DFT results

TS2 structure for aqueous-phase Si–N scission of Si(NH2)3-N(CH3)2 (a molecular model of SiCN) by the HF2⁻ anion, 3 further explicit waters, etchant at 1 mol/L, associative path; at this point: Si-N breaks by ωB97M-V/SMD//B3LYP-D4 => Si-N Wiberg bond order (bond to the leaving group) 0.17, intrinsic atomic orbital charge on the central Si 1.81 e, intrinsic atomic orbital charge on the leaving N -0.50 e
gas-phase dissociative electron attachment e⁻ + Mo(allyl)2 → Mo(allyl) + allyl⁻ by PBE0-D3(BJ)//ωB97X-D3(BJ) (remark: not checked against measurements; a ground state's spin is unsure) => thermochemical threshold energy at 0 K 2.72 eV
underdense amorphous InGaZnO4 of density 4.75 g/cm³, In atom (bonded to 5 O; 3.86 Å from the defect) at interstitial H (charge -1; as a hydroxyl; nearest metals Ga at 2.3 Å, Zn at 2.4 Å, In at 2.6 Å, Zn at 2.9 Å and In at 3.0 Å) by LAK on r2SCAN geometries (remark: such values missed their lab check, which had only other elements; a learned potential made the glass; metals trap two of the electrons, and in HSE06 such forms are almost never as stable as charge +1; the sign means little, as η is near 1) => quadrupole coupling C_Q of ¹¹⁵In 190 MHz
gaseous BMe2(OH2), name: aquadimethylboron by PBE0-D3(BJ)//ωB97X-D3(BJ) (remark: not checked against measurements) => vertical ionization energy 6.06 eV, adiabatic ionization energy 4.66 eV, adiabatic electron affinity (the anion is in loosely held pieces) 0.37 eV, anion vertical detachment energy (the anion is in loosely held pieces) 0.83 eV
Cl/Si(001)-(2×1) with ε∥ = −3.0%, reaction H2(g) + Cl* → H* + HCl(g) (exchange with a surface group; the two bonds swap partners) at a surface Si atom, surface supercell of 2.22 nm² by rev-vdW-DF2//r2SCAN+rVV10 (remark: not checked against measurements) => adsorption energy before reaction (negative if bound) -0.04 eV, reaction energy (from the separated reactants to the separated products) 0.73 eV, reaction energy (from the separated reactants to the adsorbed products, before desorption) 0.56 eV, desorption energy of the gaseous product 0.16 eV
the gas-phase dissociative ionization e⁻ + ZnMe(CF3) → Zn(CF3)⁺ + CH3 + 2 e⁻ by CCSD(T)//ωB97X-D3(BJ) (remark: not checked against measurements) => thermochemical threshold energy at 0 K 11.48 eV
substitutional Cl on the O site in amorphous In-Ga-O (In:Ga = 1:2), relative to half a molecule each of Cl2 and O2, electron chemical potential at the CBM, O site with original nearest neighbours Ga at 1.84, 1.88 Å and In at 2.17 Å by HSE06 (relaxed in HSE06) (remark: a learned potential made the glass; not checked against measurements; one site in one model; includes a lasting rearrangement of the glass) => formation energy (charge -1) 3.46 eV
gaseous InCl2(OH2), name: aquadichloroindium by binary-encounter-Bethe (BEB) theory on Hartree-Fock orbitals with an ωB97M-V threshold (remark: not checked against measurements) => electron-impact ionization rate coefficient (Maxwellian electrons, kT = 2 eV) 3.5e-16 m³/s, electron-impact ionization rate coefficient (Maxwellian electrons, kT = 3 eV) 2.7e-15 m³/s, electron-impact ionization rate coefficient (Maxwellian electrons, kT = 5 eV) 1.7e-14 m³/s, electron-impact ionization rate coefficient (Maxwellian electrons, kT = 10 eV) 8.7e-14 m³/s